Computed values

Compound	System	Theory	Remark	Result
Si22C22O33H66 model of organosilicate glass (SiCOH) with a methyl-to-silicon ratio of 1	reaction Si-CH3 + HBr → Si-Br + CH4 of one molecule with one Si-CH3 bond, lowest-lying among such bonds considered	PBE0-D3(BJ) on r2SCAN+rVV10 geometries	barely checked against measurements; the glass is a bond-switching model; probably about 0.2 eV too low, to judge by coupled cluster on molecules	transition-state energy relative to the gas-phase molecule and pristine glass 1.04 eV
glassy Si4O5N2	reaction Si-O + HBr → Si-Br + H-O of one molecule with one Si-O bond, mean of representative bonds, n = 3	rev-vdW-DF2 on r2SCAN+rVV10 geometries	barely checked against measurements; a learned potential made the glass; probably about 0.2 eV too low, to judge by coupled cluster on molecules; at some sites the attacked bond doesn't fully break	transition-state energy relative to the gas-phase molecule and pristine glass 2.19 eV; E_a (from the molecule's lowest state next to the bond) 0.76 eV
glassy GeSe	reaction Ge-Ge + H2O → Ge-OH + H-Ge of one molecule with one Ge-Ge bond, mean of representative bonds, n = 3	rev-vdW-DF2 on r2SCAN+rVV10 geometries	barely checked against measurements; a learned potential made the glass; probably about 0.2 eV too low, to judge by coupled cluster on molecules; many such bonds gave no path; at some sites the attacked bond doesn't fully break; at some sites it includes a lasting rearrangement of the glass	transition-state energy relative to the gas-phase molecule and pristine glass 1.72 eV
α-cristobalite SiO2(101) slab terminated by 4.9 single Si–OH groups per nm² of surface	etch step (*NH)SiF2(CH3) + HF(g) + NH3(g) → *NH2 + NH3(g) + SiF3(CH3)(g) (HF breaking the last Si-N back bond, with NH3 as the proton's relay), computational cell spanning 1.63 nm² in the surface plane	rev-vdW-DF2//r2SCAN+rVV10	r2SCAN+rVV10 missed its lab check on barriers; a lower path may exist	relative TS energy (separated reactants = 0) -1.05 eV; reverse barrier from an intermediate 0.26 eV